Task: estimate the r2SCAN+rVV10 result for rhombohedral HgCl₂ (mercuric chloride) [R3̄m, rhombohedral].
Answer: effective hole mass mh* along the direction of largest mass 2.199 m₀, energy separation between the highest and second-highest valence bands at the VBM k-point 0.02 eV and mean valence-band hole mass parallel to the layers 2.20 m₀